{"formula": "a-SiO2 terminated by OH at an areal density of 4.1 nm⁻²", "case": "band of the Si-O stretch of OH bonded to Si (the lower in wavenumber of 2 such; one mode per cell) at the reacting site before the step O-H* + O-SiCl3* → (O)2SiCl2* + HCl (earlier: SiCl4 binds at O-H and loses Cl as HCl), 1.5 nm² per periodic cell", "xc": "r2SCAN+rVV10", "remark": "not checked against measurements; one small patch, and a learned potential made the glass", "infrared intensity (per cell, field normal to the surface) [km/mol]": 5.4}